First-principles data

compound & space group & system & theory & remark & result \\
\hline
AgLaF$_{4}$ & P4/mmm & - & WC & - & computed minimum direct band gap 2.754 eV \\
MgGa4O7 & C2/c & - & r²SCAN+D3(BJ)-ATM & doubtful: it includes the strain energy of another functional's geometry & formation enthalpy -2.2 eV atom⁻¹ \\
Ag$_{4}$ScY & C2/m & +1% isotropic strain within the (010) plane & r2SCAN meta-GGA & without LO-TO splitting & ω$_{max}$(Γ) 216 cm-1 \\
GaLiSTe & I2$_{1}$2$_{1}$2$_{1}$ & - & HISS & - & mean atomic volume 24 Å³/atom \\